Computed values

compound & system & theory & remark & length of the Ru–O bond [Å] & lower end of the Ru–Ru bond-length range [Å] & longest Ru-Ru bond distance [Å] & ruthenium–chlorine bond distance to the adsorbate [Å] \\
\hline
O(2×2)/Ru(0001) surface with hcp-site O at 1/4 ML coverage & surface Ru atom (bonded to O and 9 Ru, and to Cl of the adsorbate; 1.1 Å below the adsorbate-free surface's top heavy atom; one of 6 alike) beside reacted GaCl3 (split into ClGa (on Ru) and 2 × Cl (on Ru)), 0.99 nm⁻² coverage & r²SCAN+rVV10 & other products may be lower & 1.99 & 2.59 & 2.85 & 2.49 \\